Calculated properties

One HCl molecule in low-density amorphous SiO₂ (at one supercell's bottleneck, ringed by 10 Si and 10 O atoms and centred 2.72 Å from the nearest atom of the empty host, with a closest H–O contact of 2.35 Å) was studied in r2SCAN+rVV10 (remark: the glass is a bond-switching model), where its site-to-site jump distance across the barrier equals 5.4 Å, its largest net host-atom displacement for the hop across the barrier equals 0.0 Å, its hopping barrier for that one jump from its shallower minimum, using coarser settings equals 0.21 eV and its energy barrier for that single jump from its lower-energy side at coarser settings equals 0.24 eV.